First-principles data

Formula & Space group & Method & Theoretical band gap with SOC [eV] \\
\hline
Hf4ZnN2 & Cmcm & r2SCAN meta-GGA & 0.00 \\
Cu4Au4Zn & I4/mmm & r2SCAN meta-GGA & 0.00 \\
monoclinic La$_{5}$BiS$_{4}$ & C2/m & r²SCAN+rVV10 & 0.00 \\
BiGaCl & P-1 & r²SCAN+rVV10 & 0.82 \\
Sr2GaSnBi & Pmmn & HSE06 hybrid DFT & 0.00 \\
tetragonal HfCoAl$_{5}$ & P4/mmm & r2SCAN meta-GGA & 0.00 \\
orthorhombic Ba$_{9}$La$_{3}$Mg$_{5}$Nb$_{7}$O$_{36}$ & Pmm2 & HSE06 hybrid DFT & 3.95 \\
orthorhombic LaPt$_{2}$Au$_{3}$ & Imm2 & r2SCAN meta-GGA & 0.00 \\